formula  space group  method  density of states within about 0.2 eV of the Fermi level [states/eV per atom]  spin polarisation near the Fermi level [%]  largest spin moment on one atom [μB]
Ca<sub>2</sub>CrO<sub>4</sub>  I4/mmm  LDA  0.331  85.05  1.585